[LAK on r2SCAN geometries] a-InZnO (In:Zn = 1:2), Zn atom (neighbours O at 1.93, 2.03, 2.05 and 2.10 Å; H at 1.76 Å; nearest metal In at 3.02 Å; 1.76 Å from the defect) at interstitial H (charge 0; as H on metal; nearest metals Zn at 1.8 Å, Zn at 1.8 Å, In at 3.0 Å, In at 3.1 Å and Zn at 3.2 Å) (remark: a learned potential made the glass; the structure isn't a minimum in HSE06; the isotropic part lacks core polarization; this form is never the stable one in HSE06): ⁶⁷Zn isotropic hf coupling = -35.7 MHz, ⁶⁷Zn hyperfine tensor eigenvalue closest to zero = -20.9 MHz, intermediate-magnitude ⁶⁷Zn A-tensor principal component = -34.5 MHz, principal value of A(⁶⁷Zn) with the largest magnitude = -51.8 MHz
[optB88-vdW//rev-vdW-DF2] the reaction Ti(CH3CH(CH3)O)(NH)* → Ti(CH3CH(CH3)OH)N* on N/Ti-terminated TiN(100) (remark: the same calculation in rev-vdW-DF2 missed its lab check): energy barrier for the surface reaction from the adsorbed initial state = 2.35 eV